Computed values

We ran r2SCAN+rVV10//rev-vdW-DF2 on SiHOC(CH₃)(CHC(CH₃)(O)) on Rh(211) (remark: the same calculation in rev-vdW-DF2 missed its lab check; a bond is so stretched that an adsorbate may be little more than its pieces; some starts fell apart, so it may be short-lived; the slab's lower magnetic state isn't used) and found that its formation energy with CH₄(g), H₂O(g), SiH₄(g) and H₂(g) as reference species is 1.40 eV. We ran r2SCAN+rVV10//rev-vdW-DF2 on AlH(iPr-amd) adsorbed on Al/Ni-terminated NiAl(110) (iPr-amd: N,N'-diisopropylacetamidinate) (remark: the same calculation in rev-vdW-DF2 missed its lab check) and found that its energy of formation from Al(s), CH₄(g), NH₃(g) and H₂(g) is 4.68 eV.